Calculated properties

B2 PdAl in Pm-3m, Pb substituting for Al, 1 in 16 by PET-MAD-S 1.6 (machine-learned potential) -> substitutional energy 2.51 eV